First-principles data

1. reaction SiClF(a) → SiCl(a) + F(a) on δ-Ni$_{2}$Si(100), Ni termination, b < a < c axis convention: optB88-vdW//rev-vdW-DF2 (remark: the same calculation in rev-vdW-DF2 missed its lab check) reaction barrier measured from the adsorbed reactant 1.00 eV
2. gaseous ZrS, name: zirconium monosulfide: PBE0-D3(BJ)//ωB97X-D3(BJ) (remark: not checked against measurements; a ground state's spin is unsure; not a one-electron transition, so may not be a spectrum's first strong band) vertical ionisation energy (VIE) 6.83 eV
3. gallium arsenide (GaAs) in F$\bar{4}$3m, cubic, uniaxial tension along [111] superimposed on a constant hydrostatic pressure of 8 GPa, other stress components relaxed, stress and strain relative to the hydrostatic state: DFT (r2SCAN) (remark: not checked against measurements) ideal tensile strength (ITS, first local maximum in true stress) 22.6 GPa, engineering strain corresponding to the ideal tensile strength 21.4 %
4. gas-phase reaction MoO2F → MoOF + O: r2SCAN-D4//PBE0-D3(BJ) (remark: not checked against measurements) ΔH_298K of reaction 632.7 kJ/mol
5. lone Ne atom on a substrate-free monolayer of hexagonal BN with one vacant N site, through-sheet diffusion saddle point, relaxed defect differs above and below, one side chosen as upper: RPBE-D3(0) on r2SCAN+rVV10 geometries M$_{tot}$ (spin) 1 μB
6. reaction SiH$_{2}$F$_{2}$(g) + e⁻ → SiHF$_{2}$⁻(g) + H(g): r2SCAN-D4//ωB97X-D3(BJ) (remark: not checked against measurements) reaction threshold energy from thermochemistry at 0 K 2.36 eV
7. HfO$_{2}$ (polar orthorhombic, No. 29) doped with Gd on 3.12% of cation sites and F on 1.56% of anion sites, at zero stress, one Hf$_{31}$GdO$_{63}$F SQS realization, spatially uniform switching, roles of polar and spacer layers exchanged: DFT (r2SCAN) (remark: not checked against measurements; another path to the same state is lower) polarization switching barrier 68.3 meV per formula unit
8. W (110), bare, reaction C4H11OSi* → CH3* + C3H8OSi* at a full inhibitor layer of methoxytrimethylsilane (bound by SiMe3(OMe) → SiC4H11O* + ½ H2; 2.7 per nm²), 1.48 nm² surface unit cell: r2SCAN+rVV10 (remark: this method missed its lab check on layers' densities and losses; a product that is written as adsorbed lies loose; other bonds change too; some of the layer's molecules broke further as it was packed; the products may lie far above their lowest places) ΔE$_{rxn}$ (adsorbed products) 0.24 eV
9. elementary step *SiHBr → *SiH + *Br on the Si/Ti-terminated (131) facet of TiSi$_{2}$ (C54 structure, a < b < c): optB88-vdW//rev-vdW-DF2 (remark: the same calculation in rev-vdW-DF2 missed its lab check) reaction barrier measured from the adsorbed reactant 0.02 eV
10. [Zn(C$_{3}$H$_{6}$NO$_{2}$)(H$_{2}$O)$_{4}$]⁺(aq), octahedral, singlet, ligand bound by 1 amine N and 1 carboxyl O; ligand, in any protonation state: β-alaninate: ωB97M-V/SMD//B3LYP-D4 with 12 explicit outer waters total outer-water charge (IAO) 0.24 e
11. gas-phase dissociative ionization e⁻ + ZnMe2(thf) → ZnMe2 + THF⁺ + 2 e⁻, thf: tetrahydrofuran: B2GP-PLYP-D3(BJ)//ωB97X-D3(BJ) (remark: not checked against measurements) reaction threshold energy from thermochemistry at 0 K 9.61 eV
12. copper dialuminide (CuAl$_{2}$) in I4/mcm, tetragonal, suspended (101)-oriented film, 1.12 nm in thickness,, 18 atomic planes, both surfaces ending in Al 0.34 Å above the adjacent Cu plane as cut: PBEsol on rescaled r2SCAN geometries (remark: partly reconstructed from the ideal cut) DOS at E$_{F}$ 0.353 states/(eV atom)
13. substitutional P at the Mo site 1.1 Å below the Si-terminated (112) surface of tetragonal MoSi$_{2}$, P shifts off the site during geometry optimization: rev-vdW-DF2 vertical position of P above the clean surface's outermost atoms 0.88 angstrom, P displacement from the ideal lattice site 2.20 angstrom, d$_{min}$(P–Si) 2.25 angstrom, Bader charge on P -1.02 e, maximum displacement of the host atoms 0.87 angstrom
14. O vacancy with added NH near the interface of HfO2/SiO2 on Si0.75Ge0.25(001) strained to Si, distance to interface 1: 0.1 Å, in the a-SiO$_{2}$ that adjoins the (001)-oriented top surface of Si$_{0.75}$Ge$_{0.25}$ there: hybrid DFT (HSE06) (remark: one site in one model; shallow levels aren't counted) charge state stable throughout the band gap of Si$_{0.75}$Ge$_{0.25}$ 0.00 e
15. F_O defect in a-In-Ga-Zn-O with a cation ratio of In:Ga:Zn = 1:1:4, parent site O, CN = 3: Ga (1.84 Å), Zn (1.92 Å), In (2.17 Å): HSE06 (relaxed in HSE06) (remark: a learned potential made the glass; not checked against measurements; one site in one model) trap depth E$_{c}$ − E$_{t}$ (+1/-1) -0.59 eV
16. β-gallium oxide in C2/m, monoclinic, N$_{O}$–N$_{O}$ pair, charge +2, on the O site with 3 Ga at 1.84 to 1.94 Å, atom: Ga with 3 O at 1.81 to 1.84 Å and 1 N at 1.99 Å, 2.0 Å from the defect: HSE06 ΔSCF on r2SCAN geometries (remark: such values missed their lab check, which had only other elements) ΔE$_{B}$(Ga 2p) relative to the same site in the perfect lattice 0.79 eV, Ga 2p core-level binding energy shift relative to the average over Ga sites in the perfect crystal 0.83 eV
17. amorphous In-Ga-Zn-O (In:Ga:Zn = 2:1:3), O atom (bonded to 1 In, 1 Ga and 1 Zn; 2.91 Å from the defect) at an O vacancy (charge 0; the missing O was bonded to 2 In, 1 Ga and 1 Zn; nearest metals In at 1.9 Å, In at 2.2 Å, Ga at 2.4 Å, Zn at 3.0 Å and Zn at 3.4 Å): DFT (r2SCAN) (remark: such values missed their lab check; a learned potential made the glass; includes a lasting rearrangement of the glass) NQCC C_Q for ¹⁷O -1.97 MHz, quadrupolar asymmetry parameter η$_{Q}$ 0.51
18. gas-phase reaction MoOF4 + Si(NH2)4 → Mo(NHSi(NH2)3)(OH)F4, second reactant: a molecular model of an amino group; surface modeled: silicon nitride: transition-state theory with Eckart tunneling on ωB97M-V//ωB97X-D3(BJ) (remark: not checked against measurements; another of the model's groups binds in the highest saddle, which may lie too low; part of the path wasn't followed, so the barrier may be higher) common logarithm of the limiting high-pressure reaction probability per collision at 100 °C -19.2, common logarithm of the limiting high-pressure reaction probability per collision at 200 °C -16.6, common logarithm of the limiting high-pressure reaction probability per collision at 300 °C -14.9, common logarithm of the limiting high-pressure reaction probability per collision at 400 °C -13.7
19. α-cristobalite SiO2(101) with 4.9 single silanols per nm², N atom (in a molecule with no bond to the surface; bonded to 2 C and Si; one of 2 alike) of intact adsorbed SiH(NMe2)3, coverage 0.61 per nm²: r2SCAN ΔSCF on r2SCAN+rVV10 geometries (remark: not checked against measurements) E$_{B}$(N 1s) − E$_{B}$(N 1s, N bonded to 2 C and Si in gas-phase SiH(NMe2)3) 0.03 eV, N 1s core-level shift in the initial-state approximation, referenced to N bonded to 2 C and Si in gaseous HSi(NMe2)3 0.59 eV, final-state (screening) part of the N 1s shift (relative to N bonded to 2 C and Si in gaseous SiH(NMe2)3) -0.56 eV
20. reconstructed fluorinated wurtzite ZnO(10$\bar{1}$0) surface bearing F, after adsorption of 4.5 HF molecules per nm², removal of one surface atom as H2O(g), surface unit cell of 1.34 nm²: r2SCAN+rVV10 (remark: not checked against measurements; a rebuilt layer, which a real surface needn't reach; an upper bound) E$_{rem}$, lowest value among the sites found, any ligands sourced from the surface 1.54 eV
21. gaseous HfCp2F2, name: bis(cyclopentadienyl)difluorohafnium: ωB97M-V//ωB97X-D3(BJ) (remark: not checked against measurements) vertical ionisation energy (VIE) 8.76 eV, adiabatic ionization energy (AIE) 8.39 eV
22. SiGe (F-43m) at a substitutional Al doping level of 3.7×10²⁰ cm⁻³ (Si-site dopant fraction x = 1.56%), ordered alloy supercell, periodic charge-neutral doping, pristine r2SCAN lattice constants, SOC not included: TASK on r2SCAN geometries (remark: the same calculation in HSE06 missed its lab check) m*$_{h}$,opt 0.280 m_0, bare plasma frequency ω$_{p}$ 1.34 eV
23. m-hafnium oxide, Ru$_{Hf}$, growth conditions chosen to minimise the dopant's formation energy, chemical potentials of 0 eV (Ru) and -7.82 eV (Hf) referenced to the elements: r2SCAN with HSE06 band edges (remark: not checked against measurements) formation energy (charge -4, Fermi level at VBM) 18.37 eV, ΔH$_{f}$ (E$_{F}$ = E$_{VBM}$ + E$_{g}$/2) 1.48 eV
24. fragmentation of adsorbed RuH(PF$_{3}$)$_{3}$ into RuH(PF$_{3}$)$_{2}$ and PF$_{3}$ adspecies on Al-terminated RuAl(100): harmonic transition-state theory on rev-vdW-DF2 (remark: this method missed its lab check on barriers; only an estimate, as no saddle converged) lg(k$_{fwd}$/s⁻¹) at 200 °C 6.6, lg(k$_{fwd}$/s⁻¹) at 300 °C 7.8, lg(k$_{fwd}$/s⁻¹) at 400 °C 8.6